LuAlB2O6 [R-3] was studied in PBEsol (remark: without LO-TO splitting), where its maximum zone-center phonon frequency (no LO-TO splitting) equals 1242 cm^-1.
Within r²SCAN+rVV10, InFeBr6 [P-1] is found to have a harmonic mean of the directional hole effective masses of 0.746 m0.
RbAg2AuS2 [C2/m] was studied in r²SCAN, where its minimum optical phonon frequency ω_min at the Γ point (imaginary modes negative) equals 49.03 cm^-1, its average high-frequency dielectric constant equals 4.887 and its n_∞ (orientational average) equals 2.211.
Within HSE06, ZrTiWSi6 [P2] (remark: doubtful: it includes the strain energy of another functional's geometry) is found to have a formation energy of -0.48 eV atom⁻¹.
Within SevenNet-l3i5 (machine-learned potential), KRbNaBiF6 [F-43m] is found to have a minimum optical phonon frequency ω_min at the Γ point (imaginary modes negative) of -79.71 cm^-1.
Within LDA, AlSe [P6_3/mmc] is found to have a formation energy of -0.48 eV atom⁻¹.
Within PET-OMat-S (machine-learned potential), Mg3Sc4Hf [P4/mmm] is found to have a formation energy of -0.02 eV atom⁻¹.
Within PBEsol, CuAl2-type Ta2Ni [I4/mcm] ((001) biaxial strain, ε = +3%) is found to have a minimum optical phonon frequency ω_min at the Γ point (imaginary modes negative) of 67.45 cm^-1.
zinc-blende InSb [F-43m] (-2% [110] uniaxial strain) was studied in LAK, where its E(ε) − E(0) equals 2.822 meV/atom and its stress along the uniaxial loading direction (positive for tension) equals -1.130 GPa.
Within rVV10, I2BrF [C2/m] is found to have an isotropic shear modulus μ (Hill approximation) of 4.06 GPa, a VRH Young's modulus of 11.05 GPa, a highest Gamma-point phonon wavenumber of the calculated cell of 373.7 cm^-1, an alloy formation enthalpy from the Cmcm parent compounds IBr and IF of -6.045 meV/atom and a Poisson's ratio (Hill) of 0.362.
Within PET-OMat-S (machine-learned potential), InGa [P4/mmm] (remark: doubtful: it relaxed to a cell whose proportions differ from the given one's by over 8%) is found to have a cell volume per atom of 23.1 Å³ per atom.
Pd5CdP [P4/mmm] was studied in LDA, where its electronic DOS in a window of about ±0.2 eV centered on the Fermi energy equals 0.379 states/eV per atom.